First-principles data

HSE06 run on InAlCdO4 in R3m, on the lattice of InAlZnO4 finished: calculated band gap = 2.91 eV
LDA run on rhombohedral Li4NCl in R-3m, #166, -3% (0001) biaxial strain (remark: doubtful) finished: hole mass (harmonic mean over directions) = 0.991 m_e
GFN1-xTB (tight binding) run on rhombohedral ordered Sn0.375Si0.625 in R3m, #160 finished: volume = 25.7 Å³ per atom
PBEsol run on orthorhombic NaLaTi2O6 in Amm2, #38, +2.4% (010) biaxial strain finished: electron effective mass = 0.83 electron masses